Calculated properties

Ca2Ag3In2 (C2/m), (001) surface, 6.5 Å film | r2SCAN | mean distance to the closest neighbouring atom 2.907 Å | film thickness (nucleus to nucleus) 5.466 Å | shortest interatomic contact 2.735 Å
lead metastannate (PbSnO3) (R-3, no. 148), (11-20) slab, 5.5 Å thick layer | r2SCAN | mean distance to the closest neighbouring atom 2.083 Å | film thickness (nucleus to nucleus) 4.564 Å | shortest interatomic contact 2.002 Å
Sn2Te3 (R-3m, no. 166), nanosheet, 1 layer thick | r2SCAN+rVV10 | mean distance to the closest neighbouring atom 2.979 Å | thickness d from the bottommost to the topmost atom 7.300 Å | cell parameter a 4.193 Å
Ga2IrRuLa(100) slab (I-4m2, no. 119), 4.4 Å thick layer | PBEsol | mean distance to the closest neighbouring atom 2.539 Å | film thickness (nucleus to nucleus) 3.166 Å | shortest interatomic contact 2.526 Å
Ni8Ru(100) slab (I4/mmm, no. 139), 11.2 Å thick layer | r2SCAN | mean distance to the closest neighbouring atom 2.431 Å | film thickness (nucleus to nucleus) 9.798 Å | shortest interatomic contact 2.380 Å
AuRh2La2(100) slab (P4/mbm, no. 127), 3.7 Å thick layer | r2SCAN | mean distance to the closest neighbouring atom 2.625 Å | film thickness (nucleus to nucleus) 2.178 Å | shortest interatomic contact 2.614 Å
Pd2SrSb(010) slab (Pnma, no. 62), 10.6 Å thick layer | r2SCAN | mean distance to the closest neighbouring atom 2.730 Å | film thickness (nucleus to nucleus) 9.704 Å | shortest interatomic contact 2.546 Å
Sn6Fe4Y(001) slab (I-42m, no. 121), 14.1 Å thick layer | r2SCAN | mean distance to the closest neighbouring atom 2.605 Å | film thickness (nucleus to nucleus) 14.02 Å | shortest interatomic contact 2.379 Å
Pd2PtCo3, (100) thin film, ca. 11 Å thick, in the ordered crystal's own setting, outermost Pd sites occupied by Cu | PBEsol | mean distance to the closest neighbouring atom 2.450 Å | thickness d from the bottommost to the topmost atom 8.961 Å | substituent–host nearest-neighbor distance in the film 2.414 Å
PdNbTi2(110) slab (P4/mmm, no. 123), 6.7 Å thick layer | r2SCAN | mean distance to the closest neighbouring atom 2.686 Å | film thickness (nucleus to nucleus) 4.577 Å | shortest interatomic contact 2.662 Å
Pb2Pd(100) slab (I4/mcm, no. 140), 10.3 Å thick layer | r2SCAN | mean distance to the closest neighbouring atom 2.838 Å | film thickness (nucleus to nucleus) 9.174 Å | shortest interatomic contact 2.803 Å
monoclinic lanthanum tantalate(001) slab (P2_1/c, no. 14), 7.6 Å thick layer | PBEsol | mean distance to the closest neighbouring atom 1.978 Å | film thickness (nucleus to nucleus) 6.932 Å | shortest interatomic contact 1.839 Å
HgZn4S3Se2 (Imm2), (100) surface, 7.9 Å film | HSE06 | mean distance to the closest neighbouring atom 2.356 Å | film thickness (nucleus to nucleus) 6.484 Å | shortest interatomic contact 2.290 Å
AgAu5Sc6, (010) thin film, approximately 7 Å thick, {110} in cubic notation, with copper replacing the outermost gold | PBEsol | mean distance to the closest neighbouring atom 2.748 Å | thickness d from the bottommost to the topmost atom 4.611 Å | substituent–host nearest-neighbor distance in the film 2.642 Å
Ni2Pt2Fe(11-20) slab (R3m, no. 160), 9.3 Å thick layer | r2SCAN | mean distance to the closest neighbouring atom 2.497 Å | film thickness (nucleus to nucleus) 8.018 Å | shortest interatomic contact 2.313 Å
ScVO3 (R-3), (11-20) surface, 10.3 Å film | r2SCAN | mean distance to the closest neighbouring atom 1.958 Å | film thickness (nucleus to nucleus) 9.589 Å | shortest interatomic contact 1.708 Å
MoMg3N3(001) slab (Cmcm, no. 63), 6.7 Å thick layer | r2SCAN | mean distance to the closest neighbouring atom 1.983 Å | film thickness (nucleus to nucleus) 4.670 Å | shortest interatomic contact 1.816 Å
TiVO4 (P21/m), (010) surface, 9.2 Å film | HSE06 | mean distance to the closest neighbouring atom 1.758 Å | film thickness (nucleus to nucleus) 7.890 Å | shortest interatomic contact 1.667 Å
SnCuAg2Te4(100) slab (I-42m, no. 121), 12.2 Å thick layer | PBEsol | mean distance to the closest neighbouring atom 2.628 Å | film thickness (nucleus to nucleus) 12.22 Å | shortest interatomic contact 2.528 Å
AlSr, (10-10) thin film, approximately 12 Å thick, with Ga on the outermost Al sites | PBEsol | mean distance to the closest neighbouring atom 2.922 Å | thickness d from the bottommost to the topmost atom 9.893 Å | substituent–host nearest-neighbor distance in the film 2.405 Å
CuAg(110) slab (P4/mmm, no. 123), 6.1 Å thick layer | r2SCAN | mean distance to the closest neighbouring atom 2.588 Å | film thickness (nucleus to nucleus) 4.106 Å | shortest interatomic contact 2.383 Å
Sn3Ru4Sc(100) slab (I4/mmm, no. 139), 11.2 Å thick layer | r2SCAN | mean distance to the closest neighbouring atom 2.689 Å | film thickness (nucleus to nucleus) 9.435 Å | shortest interatomic contact 2.599 Å
GaFeMn(110) slab (I4mm, no. 107), 3.7 Å thick layer | PBEsol | mean distance to the closest neighbouring atom 2.445 Å | film thickness (nucleus to nucleus) 2.600 Å | shortest interatomic contact 2.384 Å
AgBa2SbO6(100) slab (I4/m, no. 87), 11.2 Å thick layer | HSE06 | mean distance to the closest neighbouring atom 2.096 Å | film thickness (nucleus to nucleus) 10.56 Å | shortest interatomic contact 1.876 Å
Au4Ba3(010) slab (Immm, no. 71), 11.7 Å thick layer | r2SCAN | mean distance to the closest neighbouring atom 3.047 Å | film thickness (nucleus to nucleus) 9.575 Å | shortest interatomic contact 2.746 Å
Y3RhPd2InSn2 (Amm2), (110) surface, 3.6 Å film | r2SCAN | mean distance to the closest neighbouring atom 2.702 Å | film thickness (nucleus to nucleus) 2.337 Å | shortest interatomic contact 2.634 Å
AlGa3La(100) slab (I4mm, no. 107), 9.0 Å thick layer | r2SCAN | mean distance to the closest neighbouring atom 2.720 Å | film thickness (nucleus to nucleus) 7.033 Å | shortest interatomic contact 2.500 Å
Ga2SSe2 (Cm), (010) surface, 5.6 Å film | HSE06 | mean distance to the closest neighbouring atom 2.269 Å | film thickness (nucleus to nucleus) 6.276 Å | shortest interatomic contact 2.175 Å
In2AgAu8(001) slab (Immm, no. 71), 5.9 Å thick layer | r2SCAN | mean distance to the closest neighbouring atom 2.807 Å | film thickness (nucleus to nucleus) 3.917 Å | shortest interatomic contact 2.784 Å
gallium(II) sulfide (GaS) (C2/m, no. 12), nanosheet, 1 layer thick | r2SCAN+D3(BJ) | mean distance to the closest neighbouring atom 2.332 Å | thickness d from the bottommost to the topmost atom 5.040 Å | cell parameter a 3.582 Å | b 21.41 Å
TiZrHf2N4(11-20) slab (R-3m, no. 166), 6.3 Å thick layer | r2SCAN | mean distance to the closest neighbouring atom 2.081 Å | film thickness (nucleus to nucleus) 4.924 Å | shortest interatomic contact 1.982 Å
SnTi2(10-10) slab (P6_3/mmc, no. 194), 8.1 Å thick layer | r2SCAN | mean distance to the closest neighbouring atom 2.727 Å | film thickness (nucleus to nucleus) 7.176 Å | shortest interatomic contact 2.690 Å